Calculated properties

Mn4ZnGaN2 (P-6m2)
functional: r2SCAN+rVV10
formation energy per atom: -0.4 eV/atom